DFT results

GGA-PBEsol run on Nb4VGe3(100) surface (I4/mcm, #140), 10.0 Å film finished: γ_surf = 2.7 J/m2
r²SCAN run on BaMgAgGa (R3m, #160), neutral Xe at an interstitial site, 32-atom cell finished: D(E) averaged from about 0.4 eV below to about 0.4 eV above E_F = 0.527 states/eV per atom
SevenNet-l3i5 (machine-learned potential) run on Zr2Zn3In3 (Pmmm, #47), Hf at the Zr position, 1 in 8 finished: substitution energy E_sub = 0.5 eV
r²SCAN+D3(BJ) run on Zn3SSeTe (Imm2), (100) surface, 4.0 Å film finished: γ_surf = 0.4 J/m2
HSE run on Ir2CoAl, slab cut parallel to the (11-20) plane, about 8 Å thick, with Cu for the outermost Al finished: theoretical E_g = 0.0 eV
optB86b-vdW run on Ti2TaSi6(001) surface (C222, #21), 19.6 Å film (remark: doubtful: it includes the strain energy of another functional's geometry) finished: γ_surf = 2.2 J/m2
SevenNet-0 (machine-learned potential) run on Cr3Si-type trimolybdenum silicide, Pd at the Si position, 1 in 8 finished: substitution energy E_sub = 1.6 eV
mBEEF run on VMo3Ge8 (Immm, #71) (remark: doubtful: it includes the strain energy of another functional's geometry) finished: heat of formation = -0.2 eV atom⁻¹
PET-OMAD-S (machine-learned potential) run on Y2Se2Te (Immm) finished: B_0 = 41 GPa
r²SCAN+SOC run on ordered Ge0.5Si5.5C (Cm, #8) finished: D(E) averaged from about 0.4 eV below to about 0.4 eV above E_F = 0.041 states/eV per atom
GGA-PBEsol run on La3Ir2 (R-3, #148), Gd at the La position (14-fold site), 1 in 18 finished: D(E) averaged from about 0.4 eV below to about 0.4 eV above E_F = 0.802 states/eV per atom, near-E_F spin polarization = -0.75 %, cell spin magnetic moment = 7.135 Bohr magnetons, largest atomic spin magnetic moment = 6.995 Bohr magnetons
WC run on PtFeO2(11-20) surface (R-3m, #166), 5.6 Å film (remark: doubtful: it includes the strain energy of another functional's geometry) finished: γ_surf = 1.4 J/m2
vdW-DF-cx run on VMo (Pmmn, #59) finished: D(E) averaged from about 0.4 eV below to about 0.4 eV above E_F = 0.871 states/eV per atom
r²SCAN run on TiV2(110) surface (I4/mmm, #139), 10.7 Å film finished: γ_surf = 2.4 J/m2
DFT-LDA run on ordered In0.25Ga0.75As (Pm, #6), neutral As on the In site, 32-atom cell, from the pure elements (remark: doubtful: it includes the strain energy of another functional's geometry) finished: formation energy = 1.6 eV
HISS run on Pd5Se(010) surface (C2/m, #12), 10.8 Å film finished: D(E) averaged from about 0.2 eV below to about 0.2 eV above E_F = 0.493 states/eV per atom